## cubic Ni2GeO4 in Fd-3m
r2SCAN+U results
heat of formation: -1.59 eV per atom

## orthorhombic CuMnTeO4F2 in Pna2_1
r2SCAN+U results
heat of formation: -1.61 eV per atom

## monoclinic Li2FeO3 in C2/m
r2SCANh results
heat of formation: -1.90 eV per atom

## cubic Ti6CuGa in Pm-3
DFT-r2SCAN results
heat of formation: -0.20 eV per atom

## Ga2O3 in C2/m
DFT-r2SCAN results
heat of formation: -1.88 eV per atom
expt.: Ga2O3 (β, monoclinic, C2/m): formation enthalpy -1089.1 kJ/mol

## CaMgGe2O6 in C2/c
DFT-r2SCAN results
heat of formation: -2.46 eV per atom

## hexagonal MgSiO3 in P6_3/mmc
DFT-r2SCAN results
heat of formation: -2.77 eV per atom
expt.: MgSiO3 (phase not stated): formation enthalpy -369.89 kcal/mol (298.15 K)

## triclinic Au2(O2)F6 in P-1
r2SCAN+rVV10 results
heat of formation: -0.94 eV per atom

## orthorhombic ZrTi2O2 in Cmmm
DFT-r2SCAN results
heat of formation: -2.32 eV per atom

## WCu in P-1
DFT-r2SCAN results
heat of formation: 0.05 eV per atom

## tetragonal LiNiPd2 in P4/mmm
DFT-PBEsol results
heat of formation: -0.20 eV per atom

## triclinic Nd2CuTiO6 in P-1
DFT-r2SCAN results
heat of formation: -3.03 eV per atom